r2SCAN gives hole self-trapping in corundum-type In2O3 (space group R-3c) a self-trapping energy of 0.34 eV, an energy level above the valence band maximum of 1.06 eV, a structural distortion energy ΔE_dist of 0.72 eV and an activation energy for hopping of 0.10 eV. r2SCAN+rVV10 with HSE06 band edges predicts that Se-site F in CsAsSe2 (space group Pbca) (8c site (0.14, 0.03, 0.42), most favorable growth conditions for this defect) has a formation energy (EF = Eg/2) of 1.02 eV. r2SCAN predicts that RhCo2YSi2(110) surface (space group Imma) (top layer Co, then Y and, on the other side, top layer Si, then Rh) has an avg. surface energy γs of 2.38 J m⁻² and a mean direction-averaged surface stress (tensile positive) of 1.5 N/m. HSE06 predicts that Al-site vanadium in kyanite (Al2SiO5) (Wyckoff site 2i, x = 0.45, y = 0.7, z = 0.7) has a charge-state transition level (+/2+) referenced to the VBM of 0.60 eV, a charge-state transition level (+/2+) under the CBM of 7.12 eV, a charge-state transition level (0/+) referenced to the VBM of 2.17 eV, a charge-state transition level (0/+) under the CBM of 5.54 eV, a charge-state transition level (−/0) referenced to the VBM of 4.90 eV and a charge-state transition level (−/0) under the CBM of 2.81 eV. r2SCAN with HSE06 band edges gives Li-site Fe in LiSi2N3 (space group Cmc21) a charge-state transition level (+/2+) referenced to the VBM of 1.10 eV, a charge-state transition level (+/2+) under the CBM of 5.40 eV, a charge-state transition level (0/+) referenced to the VBM of 3.79 eV, a charge-state transition level (0/+) under the CBM of 2.72 eV, a charge-state transition level (−/0) referenced to the VBM of 4.84 eV and a charge-state transition level (−/0) under the CBM of 1.66 eV. HSE06 gives a chemically disordered alloy of AgGa(Te0.75S0.25)2 (space group I-42d) a theoretical band gap Eg of 1.35 eV. HSE06 predicts that BaCr2P4O14(001) surface (space group P-1) (top layer O, then PO, from the bulk band edges) has an E_vac − E_CBM of 5.01 eV. HSE06 predicts that AgGeNbO5(110) surface (space group C2/c) (top layer O, then AgGeO, from the bulk band edges) has an E_vac − E_CBM of 4.05 eV. r2SCAN gives P on Si's site next to S on Si's site in diamond cubic Si (space group Fd-3m) a charge-state transition level (0/+) referenced to the VBM of 0.72 eV. r2SCAN gives Ta7AlN8(311) surface (space group Fm-3m) (top layer 2 Ta (out of AlTa3), then N (out of 3 N) and N) a vacuum work function of 3.88 eV. HSE06 gives O-site Cl paired with a vacant Al site in α-Al2O3 (remark: Cl_O–v_Al(+2) can rearrange into a lower defect; Cl_O–v_Al can rearrange into a lower defect; another spin is within 0.1 eV) a total magnetic moment in charge state +2 of 2 Bohr magnetons. r2SCAN+rVV10 predicts that GeNF(010) surface (space group Cmc21) (top layer F, then Ge) has a displacement of surface fluorine atoms away from the middle of the slab of 0.01 Å. r2SCAN+rVV10 with HSE06 band edges gives S-site N in BiKS2 (space group R-3m) (growth conditions most conducive to defect formation) (remark: further charges may be stable) a formation energy (EF = Eg/2) of 3.20 eV. r2SCAN predicts that CsMgCl3·6H2O(001) surface (space group C2/c) (top layer half a layer of CsCl2, then H) has an ESS − EV (filled surface states) of 0.51 eV and a tensile surface stress τ averaged over in-plane directions of 0.2 N/m. r2SCAN gives the (011) surface of Y5Co5Ga (space group Cmcm) (ending in Co over Y, Y, YCo2, Y and YCo2) a μ_loc (topmost Co atoms) of 1.78 Bohr magnetons. HSE06 predicts that ordered Hg0.5Cd0.5Se(010) surface (space group Pmn21) (top layer HgSe, then HgSe, from the bulk band edges) has an E_vac − E_CBM of 5.29 eV.